[r2SCAN] tungsten (W), H_i diffusion, path: the lowest for long-range travel: activation barrier for hopping = 0.22 eV
[LDA] In-doped rocksalt GaN with 33.3% of the cation sites substituted, cell and ions relaxed to zero stress, single Ga32In16N48 SQS cell (remark: not checked against measurements): unit-cell parameter a = 4.400 Å